DFT (r2SCAN) gives a Zn atom (bonded to 4 O; 2.76 Å from the defect) at an O vacancy (charge +2; the missing O was bonded to 1 Ga and 3 Zn; nearest metals Zn at 2.5 Å, Zn at 2.7 Å, Zn at 2.8 Å, Zn at 2.9 Å and Ga at 3.0 Å) in amorphous Ga-Zn-O with Ga:Zn = 1:2 (remark: such values missed their lab check; a learned potential made the glass; includes a lasting rearrangement of the glass) a ⁶⁷Zn quadrupole coupling C_Q (eQV_zz/h) of 36.1 MHz and a quadrupolar asymmetry of 0.76.
LAK on r²SCAN geometries predicts that a Zn atom (bonded to 3 O; 3.97 Å from the defect) at an O vacancy with one H 4.1 Å away (charge +1; as H on metal; the missing O was bonded to 2 Ga and 1 Zn; the metals nearest to the vacant site are Zn at 2.0 Å, Ga at 2.5 Å, Ga at 3.3 Å, In at 3.6 Å and In at 3.7 Å) in low-density amorphous InGaZnO4 (4.75 g/cm³) (remark: such values missed their lab check; a learned potential made the glass; includes a lasting rearrangement of the glass) has a ⁶⁷Zn quadrupole coupling C_Q (eQV_zz/h) of 50.3 MHz.